First-principles data

crystal & symmetry & case & method & remark & result \\
\hline
Co2NiSi6 & P-3m1 & In(Si) (next to 1 Co and 3 Ni), In doping level: 16.7% & DFT (PBE) & doubtful & a 3.811 Å; lattice parameter c 10.23 Å; ⟨d⟩ from the doped site to its 4 NNs 2.635 Å \\
MgZn2Te3 & Imm2 & Al(Zn), substituted fraction x = 1/10 & DFT (PBEsol) & - & a 4.400 Å; cell length b 13.16 Å; lattice parameter c 6.235 Å; ⟨d⟩ from the doped site to its 4 NNs 2.673 Å; lattice volume change on a per-atom basis 1.496 % \\
SnPtSe4 & P2/m & Sb(Se) (next to 1 Pt and 2 Sn), substituted fraction x = 1/16 & rev-vdW-DF2 & - & a 5.353 Å; cell length b 3.871 Å; lattice parameter c 6.702 Å; ⟨d⟩ from the doped site to its 3 NNs 2.862 Å; lattice volume change on a per-atom basis -0.776 % \\
Ge2SSe & Pmn2_1 & +2.4% biaxial strain in the (010) plane, indexed on the ordered cell & rev-vdW-DF2 & - & a 3.878 Å; cell length b 10.69 Å; lattice parameter c 4.459 Å \\
SrZrPd2Sb2 & R3m & Au substituting for Pd (8-fold site), 25% Au & DFT (PBEsol) & - & a 4.561 Å; lattice parameter c 24.30 Å; ⟨d⟩ from the doped site to its 8 NNs 2.865 Å; lattice volume change on a per-atom basis 2.760 % \\
TiC & R-3m & biaxially strained by +3% in the (111) plane & DFT (PBEsol) & - & a 3.128 Å; lattice parameter c 7.298 Å \\
Hf2ZrTiSe8 & P-3m1 & Bi substituting for Se (site 3 of 4), 3.12% Bi & r2SCAN+D3(BJ) & - & a 3.702 Å; lattice parameter c 24.83 Å; ⟨d⟩ from the doped site to its 3 NNs 3.042 Å; lattice volume change on a per-atom basis 0.637 % \\
PdTe2 & Pa-3 & Br substituting for Te, 3.12% Br & DFT (PBE) & - & a 6.707 Å; ⟨d⟩ from the doped site to its 4 NNs 3.018 Å; lattice volume change on a per-atom basis 0.789 % \\